Simulation summary

1. monoclinic HfO2 [P21/c, monoclinic], S_O-Ca_Hf associate, charge +1, spin 1/2, on the O site with 3 Hf at a mean 2.08 Å, about C1 symmetry, nucleus: O with 3 Hf at 2.04 to 2.13 Å, 2.62 Å from the atom with the most spin: r2SCAN on HSE06 geometries (remark: this charge is never the stable one; in a test radical the isotropic part was over 25% off the all-electron value) isotropic hyperfine interaction with the oxygen-17 nucleus -13.3 MHz, A_dip(¹⁷O) (A∥ = A_iso + 2A_dip) -6.19 MHz
2. α-Al2O3 [R-3c], Y on Al's site next to Zn on Al's site, charge +1, spin 1, about C1 symmetry, nucleus: O with 3 Al at 1.89 to 2.11 Å, with the most spin: HSE isotropic hyperfine interaction with the oxygen-17 nucleus -24.9 MHz, A_dip(¹⁷O) (A∥ = A_iso + 2A_dip) -57.6 MHz, oxygen-17 quadrupole coupling constant (QCC) -12.2 MHz, nuclear quadrupole coupling asymmetry η 0.26, spin density integrated over the atom's Voronoi cell 0.737 electrons, net s-electron spin within the atom's projector augmented-wave sphere 0.012 electrons
3. rutile GeO2, Cu_Ge center, charge 0, spin 3/2, about Cs symmetry, nucleus: O with 3 Ge at 1.87 to 1.93 Å, 4.44 Å from the atom with the most spin, mean of 2 alike: DD-PBE0 on HSE06 geometries isotropic hyperfine interaction with the oxygen-17 nucleus -1.00 MHz, A_dip(¹⁷O) (A∥ = A_iso + 2A_dip) -1.77 MHz, oxygen-17 quadrupole coupling constant (QCC) 7.61 MHz, spin density integrated over the atom's Voronoi cell 0.024 electrons
4. monoclinic ZrO2, V_O-Ga_Zr associate, charge 0, spin 1/2, on the O site with 3 Zr at a mean 2.09 Å, about C1 symmetry, nucleus: O with 1 Ga at 2.01 Å and 2 Zr at 2.04 to 2.07 Å, 3.67 Å from the atom with the most spin: DD-PBE0 on HSE06 geometries (remark: this charge is never the stable one) isotropic hyperfine interaction with the oxygen-17 nucleus -20.9 MHz, A_dip(¹⁷O) (A∥ = A_iso + 2A_dip) -3.63 MHz, oxygen-17 quadrupole coupling constant (QCC) -1.41 MHz, spin density integrated over the atom's Voronoi cell 0.043 electrons
5. α-quartz SiO2 [P3221], Al on Si's site next to interstitial Na, charge +1, spin 1/2, about C1 symmetry, nucleus: O with 2 Si at 1.60 to 1.63 Å, 2.57 Å from the atom with the most spin: r2SCAN on HSE06 geometries (remark: HSE06, which gave the structure, may spread the hole too far; in a test radical the isotropic part was over 25% off the all-electron value) isotropic hyperfine interaction with the oxygen-17 nucleus -13.6 MHz, A_dip(¹⁷O) (A∥ = A_iso + 2A_dip) -13.5 MHz
6. β-Ga2O3, O_i-Ti_Ga associate, charge 0, spin 1/2, on the Ga site with 6 O at a mean 2.00 Å, about C1 symmetry, nucleus: O with 1 Ti at 1.93 Å, 1 O at 1.97 Å and 1 Ga at 2.01 Å, part of the defect and with the most spin: DD-PBE0 on HSE06 geometries (remark: this charge is never the stable one) isotropic hyperfine interaction with the oxygen-17 nucleus -35.2 MHz, A_dip(¹⁷O) (A∥ = A_iso + 2A_dip) -104 MHz, oxygen-17 quadrupole coupling constant (QCC) -7.95 MHz, spin density integrated over the atom's Voronoi cell 0.621 electrons
7. ZnO, Na_Zn-Cu_Zn associate, charge 0, spin 1, about Cs symmetry, nucleus: O with 1 Cu at 1.89 Å and 3 Zn at 2.02 to 2.04 Å, 1.89 Å from the atom with the most spin, mean of 2 alike: r2SCAN on HSE06 geometries (remark: in a test radical the isotropic part was over 25% off the all-electron value) isotropic hyperfine interaction with the oxygen-17 nucleus -25.9 MHz, A_dip(¹⁷O) (A∥ = A_iso + 2A_dip) -15.3 MHz
8. MgO [Fm-3m], Tc on Mg's site, charge 0, spin 1/2, about D4h symmetry, nucleus: O with 5 Mg at 2.07 to 2.12 Å and 1 Tc at 2.15 Å, 2.15 Å from the atom with the most spin, mean of 4 alike: DD-PBE0 on HSE06 geometries isotropic hyperfine interaction with the oxygen-17 nucleus -0.97 MHz, A_dip(¹⁷O) (A∥ = A_iso + 2A_dip) -5.75 MHz, oxygen-17 quadrupole coupling constant (QCC) -2.15 MHz, spin density integrated over the atom's Voronoi cell 0.038 electrons
9. ordered Hf0.5Zr0.5O2 [Pc, monoclinic], Si_Hf-Si_Hf associate, polar orthorhombic phase, Hf and Zr in alternate (001) planes, charge +1, spin 1/2, about C1 symmetry, nucleus: O with 1 Si at 1.75 Å and 2 Zr at 2.18 to 2.32 Å, 2.21 Å from the atom with the most spin: r2SCAN on HSE06 geometries (remark: a lower, rearranged state exists; in a test radical the isotropic part was over 25% off the all-electron value) isotropic hyperfine interaction with the oxygen-17 nucleus -55.5 MHz, A_dip(¹⁷O) (A∥ = A_iso + 2A_dip) -43.6 MHz
10. antiferrodistortive TiSrO3, Zn_Ti center, charge -1, spin 1/2, about C1 symmetry, nucleus: O with 2 Ti at 1.89 to 2.08 Å and 3 Sr at 2.70 to 2.79 Å, 5.1 Å from the atom with the most spin: PBEsol on HSE06 geometries (remark: this charge is never the stable one; some of the distortion may be the host's own) isotropic hyperfine interaction with the oxygen-17 nucleus -4.48 MHz, A_dip(¹⁷O) (A∥ = A_iso + 2A_dip) -9.33 MHz, spin density integrated over the atom's Voronoi cell 0.060 electrons
11. cubic Y2O3, Ti_Y center, charge +2, spin 1/2, on the Y site with 6 O at a mean 2.28 Å, about C1 symmetry, nucleus: O with 1 Ti at 1.96 Å and 3 Y at 2.39 to 2.53 Å, 2.94 Å from the atom with the most spin: HSE isotropic hyperfine interaction with the oxygen-17 nucleus -4.66 MHz, A_dip(¹⁷O) (A∥ = A_iso + 2A_dip) -6.45 MHz, oxygen-17 quadrupole coupling constant (QCC) -0.94 MHz, nuclear quadrupole coupling asymmetry η 0.48, spin density integrated over the atom's Voronoi cell 0.036 electrons, net s-electron spin within the atom's projector augmented-wave sphere 0.001 electrons
12. hexagonal La2O3 [P-3m1], Al on La's site next to N on O's site, charge 0, spin 1/2, on the O site with 6 La at a mean 2.73 Å, about Cs symmetry, nucleus: O with 4 La at 2.36 to 2.48 Å, 4.75 Å from the atom with the most spin: DD-PBE0 on HSE06 geometries (remark: this charge is never the stable one) isotropic hyperfine interaction with the oxygen-17 nucleus -8.83 MHz, A_dip(¹⁷O) (A∥ = A_iso + 2A_dip) -3.17 MHz, oxygen-17 quadrupole coupling constant (QCC) -0.66 MHz, spin density integrated over the atom's Voronoi cell 0.019 electrons